Calculated properties

| Formula | Case | Method | Shortest bond length Pt-Pt [Å] | Longest bond length Pt-Pt [Å] | Bond length Pt-O (to the adsorbate) [Å] |
|---|---|---|---|---|---|
| bare Pt(111) | surface Pt atom (bonded to 9 Pt, and to O of the adsorbate; level with the adsorbate-free surface's top heavy atom) beside intact adsorbed MeOH, coverage 0.94 per nm² | r2SCAN+rVV10 | 2.79 | 2.82 | 2.27 |